[r2SCAN+U] K2Fe(SO4)2·6H2O Tutton salt, (010) slab, outermost layer O, subsurface H: moment within spheres of topmost atoms (Fe) = 3.49 μB
[r2SCAN+U] triclinic VMnBiO5 [P-1, #2], (010) slab, outermost layer O, subsurface V: moment within spheres of topmost atoms (Mn) = 4.03 μB